Computed values

metathesis reaction RhHCl2 + SiH4 → RhH2Cl + SiH3Cl in the gas phase by transition-state theory with Eckart tunneling on PBE0-D3(BJ)//ωB97X-D3(BJ) (remark: not checked against measurements; the pair may lose H2 instead; needs a change of spin, so may be far slower; a path in another spin may be far faster) => log10 of the high-pressure-limit rate constant (cm³ molecule⁻¹ s⁻¹) for the triplet pathway at 100 °C -21.3, log10 of the high-pressure-limit rate constant (cm³ molecule⁻¹ s⁻¹) for the triplet pathway at 200 °C -19.6, log10 of the high-pressure-limit rate constant (cm³ molecule⁻¹ s⁻¹) for the triplet pathway at 300 °C -18.5, log10 of the high-pressure-limit rate constant (cm³ molecule⁻¹ s⁻¹) for the triplet pathway at 400 °C -17.7
Si0.5Ge0.5 grown pseudomorphically on Si(001), Si atom (bonded to 4 Si at 2.34 to 2.36 Å; 3.9 Å from the defect's centre; 3.4 Å into the Si from the interface) at a Si vacancy (charge 0; 3.4 Å into the Si from the interface) in a stack by HSE06 ΔSCF (remark: atoms' shifts narrowly missed their lab check; one small model of the interface; the frozen core made Si's shifts 12% too large in test molecules) => ΔE_B(Si 2p) relative to the same atom in the defect-free system -0.15 eV
amorphous In-Ga oxide (In:Ga = 2:1), nearest metal to an H on metal at interstitial H (charge -1) by HSE06 on r2SCAN geometries (remark: such values missed their lab check; a learned potential made the glass; some sites aren't minima in HSE06; some sites include a lasting rearrangement of the glass; most sites probably have a lower form) => arithmetic mean of the unsigned ⁷¹Ga quadrupole couplings C_Q (eQV_zz/h) at 11 such gallium sites 17.5 MHz, lower end of the range of unsigned ⁷¹Ga quadrupole couplings C_Q at 11 such gallium sites 7.8 MHz, maximum magnitude of C_Q(⁷¹Ga) over 11 such Ga sites 29.8 MHz, std. dev. (1σ) of abs(C_Q) for ⁷¹Ga over 11 sites where the atom is Ga 7.9 MHz, mean absolute ⁷¹Ga quadrupolar coupling constant C_Q for the 5 GaO_3H_1 sites 21.7 MHz, mean absolute ⁷¹Ga quadrupolar coupling constant C_Q for the 5 GaO_4H_1 sites 14.3 MHz
pre-reactive complex in the gas-phase reaction of Ti(CH3)Cl3 with (CH3)2NNH2 forming Ti(CH3N(CH3)NH)(CH3)Cl2 and HCl, singlet by r2SCAN-D4//ωB97X-D3(BJ) (remark: not checked against measurements) => ΔH(298 K) relative to separated reactants -60.1 kJ/mol
splitting of surface-bound Mo(NH3)P(PF3)4 into surface-bound Mo(NH3)(PF3)4 and one phosphorus adatom on the (001) face of beta-Mo2N terminated by molybdenum and nitrogen by harmonic transition-state theory on rev-vdW-DF2 (remark: this method missed its lab check on barriers) => log10 k_fwd (s⁻¹) at 200 °C 4.0, log10 k_fwd (s⁻¹) at 300 °C 5.5, log10 k_fwd (s⁻¹) at 400 °C 6.6, log10(k_rev/s⁻¹) at 300 °C, per site at unit coverages 4.2
W [Pm-3n], A15 structure, in tension along [111], other stresses relaxed by RPBE => tensile stress (true) at 30% extension 27.9 GPa, tensile stress (true) at 32.5% extension 28.3 GPa, tensile stress (true) at 35% extension 28.5 GPa, tensile stress (true) at 37.5% extension 28.4 GPa, tensile stress (true) at 40% extension 28.0 GPa, tensile stress (true) at 42.5% extension 27.5 GPa
zinc-blende GeSi [F-43m], Cr on Ge's site, ordered model, charge -1, 3 unpaired electrons by DFT-HSE06 (remark: rough, as its electronic state depends on the k-points) => distance between Cr and its 3 nearest Si neighbours 2.42 Å, 4th shortest Cr–Si interatomic distance 2.42 Å
(0001)-oriented β-Si3N4 with 6.0 F per nm² and 6.0 NH per nm², reacted Zr(NMe2)4 (split into C6H18FN3Zr (with F from the slab, with no bond to the surface) and C2H6N (on Si)), coverage 0.67 per nm² by r2SCAN on r2SCAN+rVV10 geometries (remark: other products may be lower) => adsorption-induced vacuum level shift ΔE_vac (relative to the surface without adsorbate) -0.80 eV
amorphous Al2O3 bearing 7.2 OH groups per square nanometer, N atom (in C12H31MoN4; bonded to C and Mo; one of 2 alike) of reacted Mo(NtBu)2(NMe2)2 (turned into C12H31MoN4 (with H from the slab, on O)), coverage 0.45 per nm² by PBEsol ΔSCF on r2SCAN+rVV10 geometries (remark: its lab check passed, but had no case like this; one small patch, and a learned potential made the glass; the surface is metastable, as it has a lower form; other products may be lower) => N 1s BE (vs. E_vac of the adsorbate-free surface, one-point calibration to experiment) 402.88 eV
SiH2Cl adsorbed on Ru/Si-terminated CsCl-type RuSi(110) precovered with 2.1 tmm per nm², 0.97 nm² cell, tmm: trimethylenemethane by rev-vdW-DF2 => q_ads (Bader) -0.03 e, ΔΦ_ads 0.31 eV, highest adsorbate normal-mode frequency (harmonic approximation) 2109 1/cm
MFM capacitor at V = 0 (film: Pca21 Hf0.5Zr0.5O2 (001), both electrodes: TiN (111) with Ti termination), 8 cation planes thick, ordered alloy, rock-salt TiN strained to fit the film, single domain, polarization counted from cubic fluorite, with Si in place of all the outermost cations at its top interface, polarized away from the top interface by RPBE on r2SCAN+rVV10 geometries (remark: not checked against measurements; an interface reacted; the film became distorted at an interface; the reference film became distorted at an interface) => change in conduction band offset at the top electrode relative to the stoichiometric interface 0.59 eV
single Nb adatom on monolayer MoTe2 by rev-vdW-DF2 (remark: the same calculation in r2SCAN+rVV10 missed its lab check on metal adatoms; a closer site of lower spin may have been missed; the adatom is metastable, as it's lower once it enters or rearranges the surface) => E_b of the adatom relative to the free atom (negative = bound) -2.385 eV